First-principles data

PET-MAD-S 1.6 (machine-learned potential) gives CsNaIn2Si2 (P4mm) a shear modulus (Hill average) of 10.90 GPa, a Young's modulus (Hill average) of 27.91 GPa, an elastic constant C11 of 43.48 GPa, an elastic constant C12 of 17.68 GPa, an elastic constant C13 of 12.69 GPa and an elastic constant C33 of 25.78 GPa.
GGA-PBEsol predicts that Ta5V (P4/mmm, No. 123) has a volume of 17 Å³/atom.